MS2 gives VO2 [I41/amd] a density of states within about 0.4 eV of the Fermi level of 0.406 states/eV per atom, a spin polarisation near the Fermi level of 99.98 % and a largest spin moment on one atom of 1.100 μB. GGA-PBE gives orthorhombic ordered Zr₀.₂₅Ti₀.₇₅O₂ [C222] (-0.8% uniaxial strain along [001]) a lattice constant a of 5.467 Å, a lattice constant b of 10.04 Å, a lattice constant c of 5.412 Å, a density of 4.056 g/cm³, a mean distance to the nearest neighbour of 1.954 Å and a shortest distance from Ti to its first shell of neighbours of 1.926 Å. WC predicts that monoclinic NaCrO₂ [C2/m] (at 4.5 GPa) has a net moment of 0.00 μB/atom. GGA-PBE gives rhombohedral ordered Sn₀.₆Ge₀.₂Si₀.₂ [R3m] a volume of 30.5 Å³/atom. rVV10 predicts that trigonal GeSnS₃Se [P3m1] (remark: without LO-TO splitting) has a top optical phonon of 333 cm-1. r²SCAN gives orthorhombic AgPbSn [Fmmm] a lattice constant a of 5.779 Å, a lattice constant b of 9.941 Å, a lattice constant c of 10.45 Å, a density of 9.602 g/cm³ and a mean distance to the nearest neighbour of 3.011 Å. PET-OMat-S (machine-learned potential) predicts that trigonal ScTiN₂ [P3̄m1] has a transverse speed of sound in a polycrystal of 5.851 km/s and an elastic Debye temperature of 879.5 K. PW91 gives ScInO3 [R3c] a hole mass (harmonic mean over directions) of 1.725 m_e, a shear modulus (Hill average) of 67.41 GPa, a Young's modulus (Hill average) of 177.3 GPa, an elastic constant C11 of 275.1 GPa and an elastic constant C12 of 138.6 GPa.